Calculated properties

W<sub>2</sub>Nb<sub>2</sub>Se<sub>5</sub>Te<sub>3</sub> (P3m1) by rev-vdW-DF2 -> lattice parameter a 3.460 Å, lattice parameter c 26.62 Å
Mo<sub>2</sub>SSe<sub>3</sub> (P3m1), Sb at the Se position (site 3 of 3), 1/12 substitution by HSE06 (remark: doubtful) -> net spin magnetic moment per cell 0.499 μ_B, largest local spin magnetic moment μ<sub>spin</sub> 0.078 μ_B
rutile IrO<sub>2</sub>, neutral Ir monovacancy, 24-atom cell, Ir-rich growth conditions by LDA (remark: doubtful: it includes the strain energy of another functional's geometry) -> formation energy E<sub>f</sub> 3.71 eV
CdNa<sub>2</sub>Cl<sub>4</sub> (Pbam), neutral native Cl interstitial, 28-atom supercell by PBEsol -> net spin magnetic moment per cell 1 μ_B, largest local spin magnetic moment μ<sub>spin</sub> 0.360 μ_B
Nb<sub>3</sub>ZrC<sub>4</sub> (R-3m) by rev-vdW-DF2 -> electronic density of states near the Fermi level (within about 0.4 eV) 0.337 states/eV per atom
TaLaO<sub>4</sub> (010) surface (P2/c), 17.0 Å thick by PBEsol -> surface energy γ 0.65 J m⁻²
MnSe<sub>2</sub>, thin (001)-oriented layer, thickness ≈ 9 Å by r2SCAN (remark: not the ground state) -> magnetic moment 0.91 μB per atom
LiRbS (100) surface (P4/nmm), 6.5 Å thick by PBEsol -> surface energy γ 0.43 J m⁻²
BiNaSe<sub>2</sub> (001) surface (Fd-3m), 9.1 Å thick by HSE06@PBE -> ionization potential (IP) 5.21 eV
A15 Nb3Ge (Pm-3n), Zr substituting for Nb, 1 in 24 by MACE-MPA-0 (machine-learned potential) -> substitutional energy 0.02 eV
Tl<sub>6</sub>SiGeF<sub>14</sub> (Cmmm) by RPBE -> electron effective mass 0.49 m_e
MgZnO2 (P-6m2) by r2SCAN -> lattice parameter a 3.472 Å, lattice parameter c 4.276 Å, ρ 4.527 g/cm3, mean nearest-neighbour (NN) spacing 2.004 Å, shortest interatomic distance d<sub>min</sub> 2.004 Å